Calculated properties

Within DFT-PBEsol, perovskite-type PbTiO₃ in which zirconium replaces 2 of the titanium atoms in 8 formula units (one special quasirandom structure relaxed to zero stress, space group P4mm, pseudocubic a ≤ b ≤ c) (remark: the same calculation in PBEsol on the r2SCAN+rVV10 structure missed its lab check; functionals give different forms of the perovskite cell) is found to have a high-frequency dielectric constant along a of 6.87, a b-axis optical permittivity of 6.87 and an ε∞ along c of 6.41.